DFT results

TaCoZn2 (space group P4mm) by r²SCAN → net magnetization 0.00 μB/atom
GdSb2 (space group Cmce, No. 64) by r2SCAN+rVV10 → net magnetization 0.00 μB/atom
V3GaN (space group Cmcm, No. 63) by r²SCAN → net magnetization 0.00 μB/atom
Sc8PdAu2 (space group C2/m, No. 12) by r²SCAN → net magnetization 0.00 μB/atom
V4RuGa (space group P4/mmm, No. 123) by r²SCAN → net magnetization 0.00 μB/atom
PbInCrCl6 (space group P312, No. 149) by r2SCAN+U+rVV10 → net magnetization 0.00 μB/atom
Y5Sc3 (space group P4mm, No. 99) by r²SCAN → net magnetization 0.00 μB/atom
CaCu(AsO4)(OH) (space group P212121) by r²SCAN → net magnetization 0.00 μB/atom